DFT results

With ωB97M-V//ωB97X-D3(BJ), we obtain for gaseous VO(NH2) (name: amidooxovanadium) a V 4s contribution to the orbital occupied by the extra electron at the optimized anion geometry of 53 %, a V 3d contribution to the orbital occupied by the extra electron at the optimized anion geometry of 24 %, an O 2p contribution to the orbital occupied by the extra electron at the optimized anion geometry of 6 %, a contribution from outside the free atoms' occupied shells to the extra electron's orbital in the optimised anion of 15 % and an excess-electron orbital RMS radius (optimised anion) of 2.0 Å.
Calculations on gaseous V(NH2) (name: amidovanadium) with ωB97M-V//ωB97X-D3(BJ) yield a V 4s contribution to the orbital occupied by the extra electron at the optimized anion geometry of 74 %, a contribution from outside the free atoms' occupied shells to the extra electron's orbital in the optimised anion of 20 % and an excess-electron orbital RMS radius (optimised anion) of 2.8 Å.